Computed values

asymmetric Σ3 (111̄)/(1̄1̄5) [11̄0] tilt boundary in diamond-cubic silicon by r2SCAN meta-GGA (remark: not checked against measurements) => work of cohesion of the perfect crystal across the grain-boundary planes 3.40 J m-2
the Σ5 (430)/(100)[001] asymmetric tilt grain boundary in bcc Nb by r2SCAN meta-GGA (remark: not checked against measurements) => work of cohesion of the perfect crystal across the grain-boundary planes 4.74 J m-2
Σ37 (743)[-111] symmetric tilt grain boundary in bcc W by r2SCAN meta-GGA (remark: not checked against measurements) => work of cohesion of the perfect crystal across the grain-boundary planes 7.60 J m-2
the (30-32)[1-210] symmetric tilt grain boundary in hcp Ti by r2SCAN meta-GGA (remark: not checked against measurements) => work of cohesion of the perfect crystal across the grain-boundary planes 4.06 J m-2
Σ75 (7-51)[11-2] symmetric tilt grain boundary in fcc Ag by r2SCAN meta-GGA (remark: not checked against measurements) => work of cohesion of the perfect crystal across the grain-boundary planes 2.22 J m-2
Σ37 (743)[-111] symmetric tilt grain boundary in bcc Ta by r2SCAN meta-GGA (remark: not checked against measurements) => work of cohesion of the perfect crystal across the grain-boundary planes 5.78 J m-2